{"formula": "Ga2Pd9Ta", "sg": "P4/mmm", "case": "aluminum at the gallium position, 1 of 8 replaced", "xc": "DFT (PBEsol)", "substitution energy [eV]": -0.58}
{"formula": "AgCr2S4", "sg": "I41/amd", "case": "mercury at the silver position, 1 of 4 replaced", "xc": "HSE06 hybrid DFT", "remark": "doubtful: it includes the strain energy of another functional's geometry", "substitution energy [eV]": -0.85}
{"formula": "CdSnPAs", "sg": "I212121", "case": "Si substituting for As, 1 in 10", "xc": "optB88-vdW", "remark": "doubtful", "substitution energy [eV]": 1.41}
{"formula": "purple plague (AuAl2)", "sg": "Fm-3m", "case": "Sb substituting for Al, 1 in 16", "xc": "r2SCAN meta-GGA", "substitution energy [eV]": 1.27}
{"formula": "Hf3S5Se5Ta2", "sg": "P3m1", "case": "iodine at the sulfur position (site 1 of 5), 1 of 15 replaced", "xc": "rVV10", "substitution energy [eV]": 0.40}
{"formula": "rock-salt HfN", "sg": "Fm-3m", "case": "Pd substituting for Hf, 1 in 16", "xc": "r2SCAN meta-GGA", "remark": "doubtful", "substitution energy [eV]": 3.87}
{"formula": "ordered Cd0.625Hg0.375Se0.25Te0.75", "sg": "Pmm2", "case": "bromine at the tellurium position (site 2 of 4), 1 of 12 replaced", "xc": "vdW-DF3-opt2", "remark": "doubtful", "substitution energy [eV]": -0.44}
{"formula": "Cd3SeTe2", "sg": "P-4m2", "case": "sulfur at the tellurium position (site 2 of 3), 1 of 8 replaced", "xc": "PET-MAD-S 1.6+D3(BJ) (machine-learned potential)", "substitution energy [eV]": -0.53}
{"formula": "GeNi2", "sg": "P63/mmc", "case": "gold at the nickel position (14-fold site), 1 of 24 replaced", "xc": "BLYP", "remark": "doubtful: it includes the strain energy of another functional's geometry", "substitution energy [eV]": 0.97}
{"formula": "ordered LaNiGe0.5Si0.5", "sg": "P4mm", "case": "arsenic at the silicon position, 1 of 4 replaced", "xc": "DFT (PBEsol)", "substitution energy [eV]": -0.57}
{"formula": "Sc2TiNbGe2", "sg": "P-4m2", "case": "Y substituting for Sc, 1 in 8", "xc": "r2SCAN+SOC", "substitution energy [eV]": 0.17}
{"formula": "EuH2C2O6", "sg": "Amm2", "case": "B substituting for C (site 1 of 3), 1 in 8", "xc": "DFT (PBEsol)", "substitution energy [eV]": -1.47}
{"formula": "Pb6S5Se", "sg": "Pmmm", "case": "phosphorus at the sulfur position (site 3 of 3), 1 of 10 replaced", "xc": "r2SCAN+rVV10", "substitution energy [eV]": 2.08}
{"formula": "Hf2O7Sr3", "sg": "Ccce", "case": "phosphorus at the oxygen position (site 2 of 3), 1 of 14 replaced", "xc": "DFT (PBEsol)", "substitution energy [eV]": 6.05}
{"formula": "ordered Hf0.5Ti0.5S2", "case": "tantalum at the hafnium position in a sheet, 1 of 6 replaced", "xc": "r2SCAN meta-GGA", "remark": "doubtful", "substitution energy [eV]": 1.79}
{"formula": "Pb3Sn2S4Se", "sg": "C2", "case": "Bi substituting for Pb (site 3 of 3), 1 in 15", "xc": "r2SCAN+SOC", "remark": "doubtful: it includes the strain energy of another functional's geometry", "substitution energy [eV]": 0.92}
{"formula": "GaS2SbTe", "sg": "Cc", "case": "selenium at the tellurium position, 1 of 6 replaced", "xc": "DFT-LDA", "remark": "doubtful: it includes the strain energy of another functional's geometry", "substitution energy [eV]": -0.16}
{"formula": "IrO2", "sg": "P42/mnm", "case": "Na substituting for Ir, 1 in 8", "xc": "SevenNet-0 (machine-learned potential)", "substitution energy [eV]": -0.66}
{"formula": "half-Heusler CoGeV", "case": "arsenic at the germanium position, 1 of 8 replaced", "xc": "r2SCAN meta-GGA", "substitution energy [eV]": 0.05}
{"formula": "CdCu2Se4Si", "sg": "Pmn21", "case": "oxygen at the selenium position (site 2 of 3), 1 of 16 replaced", "xc": "DFT (PBEsol)", "substitution energy [eV]": -1.40}
{"formula": "N7NbTi3Zr3", "sg": "Cm", "case": "carbon at the nitrogen position (site 1 of 7), 1 of 21 replaced", "xc": "r2SCAN meta-GGA", "substitution energy [eV]": 1.49}
{"formula": "La5Ru2", "sg": "P-1", "case": "Ir substituting for Ru, 1 in 8", "xc": "BEEF-vdW", "remark": "doubtful: it includes the strain energy of another functional's geometry", "substitution energy [eV]": -1.05}
{"formula": "L10 IrNb", "case": "yttrium at the iridium position, 1 of 16 replaced", "xc": "HSE06 hybrid DFT", "remark": "doubtful: it includes the strain energy of another functional's geometry", "substitution energy [eV]": 2.49}
{"formula": "FeMn2Si", "sg": "I4/mmm", "case": "arsenic at the silicon position, 1 of 8 replaced", "xc": "MACE-MPA-0 (machine-learned potential)", "substitution energy [eV]": 1.13}